We ran rev-vdW-DF2 on ordered CdTe0.5Se0.5 in P4/mmm and found that its formation energy is -0.35 eV/atom.
When ordered Sn1.5Ge1.5N4 in R3 is calculated with PBEsol+D3(BJ) (remark: doubtful: it includes the strain energy of another functional's geometry), the formation energy is 0.03 eV/atom.
When MgCdSSe in Pmm2 is calculated with LDA, the formation energy is -0.99 eV/atom.
We ran r2SCAN on Hf2SiGe in Pmmm and found that its formation energy is -0.46 eV/atom.